compound; system; theory; remark; result
clean (111) surface of copper; "reaction C3H7O* + H2O → iPrOH + OH* at a full inhibitor layer of isopropanol (bound by iPrOH → C3H7O* + ½ H2; 3.4 per nm²), 1.48 nm² surface unit cell"; optB88-vdW//r²SCAN+rVV10; r2SCAN+rVV10 missed its lab check on layers' densities and losses; "activation energy E_a referenced to the adsorbed state 0.10 eV; E_TS relative to the separated reactants -0.25 eV; energy change of reaction from isolated reactants to adsorbed products -0.31 eV; overall energy change of reaction from isolated reactants to isolated products 0.58 eV; energy cost of desorbing the volatile by-product 0.88 eV"
amorphous HfO2 with 6.7 OH per nm²; reaction acetone → C3H5O* + H* (as an enolate), 1.19 nm² cell; optB88-vdW//r²SCAN+rVV10; "not checked against measurements; one patch of a glass that a learned potential made"; annealed-surface reaction energy, separated reactants to adsorbed products -0.51 eV
clean (110) surface of molybdenum; "reaction [C4H9S]* + Ta(NtBu)(NMe2)3 → NMe2* + [C4H9S]Ta(NtBu)(NMe2)2 (Ta(NtBu)(NMe2)3 = (tert-butylimido)tris(dimethylamido)tantalum) at a full inhibitor layer of butanethiol (bound by BuSH → C4H9S* + ½ H2; 5.9 per nm²), less one molecule per cell,, 1.54 nm² slab cell, gas phase at 10 Pa"; transition-state theory on r²SCAN+rVV10; "not checked against measurements; a structure isn't fully relaxed; a surface atom is drawn up, over an unknown barrier; from a constrained structure, not a true saddle; its electronic state is in doubt; with estimated vibrations"; "lg(A/s⁻¹) for the forward reaction of the adsorbed reactant, T = 250 °C 9.7; log k (base 10, k in s⁻¹) for the surface reaction from the adsorbed state at 250 °C -52.7"
bare TiN(100) slab; "reaction LaCp3 → C15H14La* + H* (by C-H scission, on the surface's metal atoms; LaCp3 = tris(cyclopentadienyl)lanthanum) at a full inhibitor layer of aniline (bound by aniline → C6H6N* + ½ H2; 4.5 per nm²), 1.78 nm² surface unit cell"; r²SCAN+rVV10; "not checked against measurements; other bonds change too"; "E_TS relative to the separated reactants 2.13 eV; inhibitor-induced shift in transition-state energy (inhibited minus uninhibited surface, each at its best site) 2.26 eV; energy change of reaction from isolated reactants to adsorbed products 2.08 eV"
bare cubic TaN(100), distorted; reaction Ru(EtCp)(dmpd) → Ru(EtCp)* + dmpd* (Ru(EtCp)(dmpd) = (2,4-dimethylpentadienyl)(ethylcyclopentadienyl)ruthenium), 1.54 nm² surface unit cell; RPBE//r²SCAN+rVV10; "not checked against measurements; its electronic state is in doubt; the ideal slab's distortion is peculiar to this cell"; energy change of reaction from isolated reactants to adsorbed products -0.28 eV
amorphous SiO2 with 4.1 OH/nm²; "HfCl4 adsorbed on a full inhibitor layer of phenol (bound by phenol + OH* → C6H5O* + H2O; 4.1 per nm²), less one molecule per cell,, 1.45 nm² slab cell, gas phase at 10 Pa"; transition-state theory on optB88-vdW//r²SCAN+rVV10; "not checked against measurements; one patch of a glass that a learned potential made; the slab has a lower form; with estimated vibrations"; log10 of the fractional coverage of physisorbed or chemisorbed intact molecules in equilibrium with the gas at 250 °C, not counting reactions -6.2
clean (0001) surface of ruthenium; "reaction TiCl4 → TiCl3* + Cl* at a full inhibitor layer of acetic acid (bound by AcOH → C2H3O2* + ½ H2; 7.6 per nm²), less one molecule per cell,, 1.57 nm² slab cell, gas phase at 10 Pa"; transition-state theory on optB88-vdW//r²SCAN+rVV10; "not checked against measurements; an inhibitor lifts off the surface, over an unknown barrier; from a constrained structure, not a true saddle; includes a rearrangement of the surface; the top may be a constrained point on the way into the layer; with estimated vibrations"; log k (base 10, k in s⁻¹) for the surface reaction from the adsorbed state at 250 °C 3.9
clean (110) surface of tungsten; "reaction MoO2Br2 → MoO2Br* + Br* at a full inhibitor layer of (dimethylamino)trimethylsilane (bound by SiMe3(NMe2) → SiC5H14N* + ½ H2; 2.0 per nm²), less one molecule per cell,, 1.48 nm² surface unit cell"; rev-vdW-DF2//r²SCAN+rVV10; not checked against measurements; "E_TS relative to the separated reactants -4.74 eV; inhibitor-induced shift in transition-state energy (inhibited minus uninhibited surface, each at its best site) 0.29 eV; energy change of reaction from isolated reactants to adsorbed products -5.07 eV"